{"formula": "ordered Mg0.75Zn0.25O", "sg": "C2/c", "case": "neutral vacant magnesium site (site 1 of 2), pure-element reservoirs, 32-atom supercell", "xc": "DFT-PBEsol", "energy of formation [eV]": 8.01}
{"formula": "Ta2Nb6AsP7", "sg": "Pm", "case": "neutral Nb vacancy (site 6 of 6), 32-atom cell, from the pure elements", "xc": "PET-MAD-S 1.6+D3(BJ) (machine-learned potential)", "energy of formation [eV]": 3.55}
{"formula": "Pd3MoHf4", "sg": "P4/mmm", "case": "neutral molybdenum-on-hafnium antisite (8-fold site), pure-element reservoirs, 32-atom supercell", "xc": "PET-MAD-S 1.6 (machine-learned potential)", "energy of formation [eV]": 1.58}
{"formula": "NiPd4La2Sb3", "sg": "P-4m2", "case": "neutral vacant lanthanum site, pure-element reservoirs, 30-atom supercell", "xc": "r²SCAN-L", "remark": "doubtful: it includes the strain energy of another functional's geometry", "energy of formation [eV]": 4.07}
{"formula": "GaPd14Cr", "sg": "P4/mmm", "case": "neutral vacant palladium site (site 3 of 5), pure-element reservoirs, 32-atom supercell", "xc": "DFT-r2SCAN", "energy of formation [eV]": 1.47}
{"formula": "Hf2TaSSe5", "sg": "P3m1", "case": "neutral Se vacancy (site 5 of 5), 36-atom cell, from the pure elements", "xc": "r²SCAN+D3(BJ)-ATM", "energy of formation [eV]": 4.04}
{"formula": "ordered PtSSe0.6Te0.4", "sg": "P3m1", "case": "neutral hydrogen at an interstitial site, pure-element reservoirs, 45-atom supercell", "xc": "r²SCAN+D3(BJ)", "energy of formation [eV]": 0.65}
{"formula": "RuNb2Si2", "sg": "C2/m", "case": "neutral vacant silicon site, pure-element reservoirs, 30-atom supercell", "xc": "MACE-MPA-0 (machine-learned potential)", "remark": "doubtful: it relaxed to a cell whose proportions differ from the given one's by over 8%", "energy of formation [eV]": 2.09}
{"formula": "Ga5In2As5Sb2", "sg": "Cm", "case": "neutral gallium interstitial, pure-element reservoirs, 42-atom supercell", "xc": "MACE-MPA-0+D3(BJ) (machine-learned potential)", "energy of formation [eV]": 1.39}
{"formula": "CuAuCa2P2", "sg": "P-6m2", "case": "neutral vacant phosphorus site (next to 3 Cu), pure-element reservoirs, 24-atom supercell", "xc": "DFT (LDA)", "remark": "doubtful: it includes the strain energy of another functional's geometry", "energy of formation [eV]": 4.00}
{"formula": "HfSn4S9Se", "case": "neutral S vacancy (site 9 of 9) in a sheet, 30-atom cell, from the pure elements", "xc": "DFT-r2SCAN", "energy of formation [eV]": 1.97}
{"formula": "PtPdGe", "sg": "P6_3mc", "case": "neutral platinum interstitial, pure-element reservoirs, 36-atom supercell", "xc": "r²SCAN+SOC", "remark": "doubtful: it includes the strain energy of another functional's geometry", "energy of formation [eV]": 2.19}
{"formula": "CuNi2Co", "sg": "I-4m2", "case": "neutral copper-on-nickel antisite (site 1 of 2), pure-element reservoirs, 36-atom supercell", "xc": "PET-OMat-S (machine-learned potential)", "energy of formation [eV]": 0.15}
{"formula": "SrAuSi", "sg": "P3m1", "case": "neutral Si vacancy, 54-atom cell, from the pure elements", "xc": "DFT-r2SCAN", "energy of formation [eV]": 1.03}
{"formula": "RhMnHf2", "sg": "P4/mmm", "case": "neutral rhodium-on-manganese antisite, pure-element reservoirs, 32-atom supercell", "xc": "DFT-PBEsol", "energy of formation [eV]": -0.82}
{"formula": "Al8YCa3", "sg": "P3m1", "case": "neutral aluminum-on-calcium antisite (next to 12 Al, 1 Ca and 3 Y), pure-element reservoirs, 36-atom supercell", "xc": "DFT-r2SCAN", "energy of formation [eV]": 1.57}
{"formula": "In2ScS4", "sg": "Imma", "case": "neutral scandium interstitial, pure-element reservoirs, 28-atom supercell", "xc": "DFT-HSE06", "remark": "doubtful: it includes the strain energy of another functional's geometry", "energy of formation [eV]": -2.85}
{"formula": "PtIr7", "sg": "Fm-3m", "case": "neutral iridium-on-platinum antisite, 32-atom host supercell, Ir-rich regime", "xc": "DFT-PBEsol", "energy of formation [eV]": -0.17}
{"formula": "Ba3RuCu2O9", "sg": "P-3m1", "case": "neutral Ba vacancy (site 1 of 2), 30-atom cell, from the pure elements", "xc": "DFT-PBEsol", "remark": "doubtful", "energy of formation [eV]": 8.32}
{"formula": "BiAl2SbO8", "sg": "Cmmm", "case": "neutral antimony-on-aluminum antisite, pure-element reservoirs, 24-atom supercell", "xc": "DFT-r2SCAN", "energy of formation [eV]": 5.42}
{"formula": "potassium manganese chloride (KMnCl3)", "sg": "I4/mcm", "case": "neutral vacant manganese site, pure-element reservoirs, 30-atom supercell", "xc": "SevenNet-0 (machine-learned potential)", "energy of formation [eV]": 1.27}
{"formula": "Rh7In", "sg": "Fm-3m", "case": "neutral In vacancy, 32-atom cell, In-rich", "xc": "DFT-HSE06", "remark": "doubtful: it includes the strain energy of another functional's geometry", "energy of formation [eV]": 3.22}
{"formula": "W4VCN4", "sg": "P3m1", "case": "neutral nitrogen-on-carbon antisite, pure-element reservoirs, 40-atom supercell", "xc": "DFT-HSE06", "remark": "doubtful: it includes the strain energy of another functional's geometry", "energy of formation [eV]": 0.28}
{"formula": "Ga2In5P3Sb4", "sg": "Cm", "case": "neutral vacant phosphorus site (site 2 of 3), pure-element reservoirs, 42-atom supercell", "xc": "DFT-r2SCAN", "energy of formation [eV]": 2.13}